Relaxed structures from a DFT study of the recoil ejection of SiCl from the surface of Si0.5Ge0.5(100)-(2×1), with one H on each dimer atom, then modified (H replaced by Cl: 3.3 per nm²)

They can include metastable forms, forms that only their symmetry keeps from distorting, and reference structures, such as a clean host or a free molecule. Many lattices were held, and may come from another functional. Learned potentials proposed many of the starting structures, and made any amorphous part.

A slab (4 Cl, 28 Ge, 20 H and 28 Si atoms), relaxed in PBEsol with the first 32 atoms held:
80
Lattice="11.0667 0 0 0 11.0667 0 0 0 25" pbc="T T F"
H 3.598 0.842 2.015
H 9.121 0.841 2.006
H 4.704 1.916 2.021
H 10.257 1.954 2.036
H 0.807 3.582 2.037
H 6.372 3.599 2.017
H 1.93 4.685 2.029
H 7.483 4.721 2.046
H 9.133 6.326 2.044
H 3.584 6.371 2
H 4.724 7.489 2.036
H 10.237 7.505 2.044
H 0.831 9.102 2.049
H 6.342 9.119 2.042
H 1.928 10.234 2.017
H 7.467 10.225 2.018
Ge 2.767 0 2.959
Ge 8.3 0 2.959
Si 0 2.767 2.959
Ge 5.533 2.767 2.959
Ge 2.767 5.533 2.959
Si 8.3 5.533 2.959
Si 0 8.3 2.959
Si 5.533 8.3 2.959
Si 1.383 1.383 4.343
Ge 6.917 1.383 4.343
Si 4.15 4.15 4.343
Ge 9.683 4.15 4.343
Si 1.383 6.917 4.343
Si 6.917 6.917 4.343
Ge 4.15 9.683 4.343
Ge 9.683 9.683 4.343
Si 2.717 2.816 5.67
Si 0.054 5.517 5.701
Ge 5.542 5.525 5.731
Si 8.252 8.302 5.69
Si 5.547 11.05 5.719
Ge 0.007 0.039 5.773
Ge 8.336 2.736 5.805
Ge 2.753 8.274 5.756
Ge 4.109 1.39 6.993
Ge 9.661 6.898 6.997
Si 1.36 4.128 7.129
Si 6.942 4.163 7.091
Si 1.406 9.702 7.087
Si 9.723 1.39 7.248
Ge 4.167 6.91 7.24
Ge 6.903 9.668 7.179
Ge 5.532 2.776 8.399
Si 8.278 5.547 8.391
Ge 11.05 8.324 8.395
Si 2.774 11.058 8.389
Si 0.043 2.763 8.582
Ge 2.72 5.479 8.628
Si 5.539 8.305 8.662
Ge 8.341 11.056 8.66
Si 1.457 1.3 9.838
Ge 9.64 4.225 9.877
Si 6.989 6.852 9.87
Si 9.765 9.603 9.949
Si 4.086 9.766 9.86
Ge 6.842 1.439 9.974
Ge 4.205 4.073 9.991
Ge 1.303 6.984 9.963
Si 4.988 0.455 11.129
Si 6.068 5.08 11.126
Si 0.509 10.592 11.07
Ge 3.244 2.17 11.204
Ge 7.783 3.329 11.214
Si 10.522 6.056 11.154
Ge 8.788 7.785 11.18
Ge 2.273 8.883 11.17
H 8.365 8.144 12.633
H 2.662 8.567 12.643
H 2.82 2.492 12.665
H 8.179 3.008 12.684
Cl 0.011 0.124 12.999
Cl 10.993 5.49 13.095
Cl 5.591 5.684 13.057
Cl 5.484 10.917 13.054

A slab (4 Cl, 28 Ge, 20 H and 28 Si atoms), relaxed in RPBE with the first 32 atoms held:
80
Lattice="11.0667 0 0 0 11.0667 0 0 0 25" pbc="T T F"
H 3.598 0.842 2.015
H 9.121 0.841 2.006
H 4.704 1.916 2.021
H 10.257 1.954 2.036
H 0.807 3.582 2.037
H 6.372 3.599 2.017
H 1.93 4.685 2.029
H 7.483 4.721 2.046
H 9.133 6.326 2.044
H 3.584 6.371 2
H 4.724 7.489 2.036
H 10.237 7.505 2.044
H 0.831 9.102 2.049
H 6.342 9.119 2.042
H 1.928 10.234 2.017
H 7.467 10.225 2.018
Ge 2.767 0 2.959
Ge 8.3 0 2.959
Si 0 2.767 2.959
Ge 5.533 2.767 2.959
Ge 2.767 5.533 2.959
Si 8.3 5.533 2.959
Si 0 8.3 2.959
Si 5.533 8.3 2.959
Si 1.383 1.383 4.343
Ge 6.917 1.383 4.343
Si 4.15 4.15 4.343
Ge 9.683 4.15 4.343
Si 1.383 6.917 4.343
Si 6.917 6.917 4.343
Ge 4.15 9.683 4.343
Ge 9.683 9.683 4.343
Si 2.719 2.811 5.706
Si 0.057 5.52 5.741
Si 8.249 8.293 5.725
Ge 0.014 0.043 5.823
Ge 5.55 5.519 5.773
Ge 2.744 8.278 5.798
Si 5.544 11.05 5.761
Ge 8.336 2.739 5.857
Ge 4.107 1.388 7.079
Ge 9.655 6.894 7.08
Si 1.359 4.121 7.193
Si 6.946 4.166 7.183
Si 1.409 9.704 7.178
Si 9.731 1.398 7.331
Ge 4.171 6.916 7.318
Ge 6.901 9.662 7.251
Ge 5.535 2.779 8.528
Si 8.275 5.544 8.519
Ge 11.05 8.325 8.52
Si 2.774 11.054 8.515
Si 0.054 2.763 8.688
Ge 2.717 5.473 8.733
Si 5.541 8.306 8.784
Ge 8.352 11.055 8.77
Si 1.458 1.298 9.983
Ge 9.649 4.223 10.033
Si 6.988 6.851 10.021
Si 4.092 9.768 10.009
Ge 6.844 1.429 10.137
Ge 1.304 6.976 10.122
Si 9.77 9.608 10.104
Ge 4.204 4.082 10.155
Si 4.999 0.431 11.331
Si 6.059 5.104 11.33
Si 0.495 10.614 11.262
Ge 3.233 2.173 11.401
Ge 7.792 3.322 11.419
Si 10.535 6.043 11.364
Ge 8.779 7.797 11.372
Ge 2.286 8.881 11.36
H 2.76 2.527 12.847
H 8.314 8.2 12.806
H 2.711 8.533 12.822
H 8.224 2.966 12.877
Cl 11.009 0.178 13.189
Cl 11.053 5.444 13.306
Cl 5.529 5.748 13.257
Cl 5.539 10.861 13.257
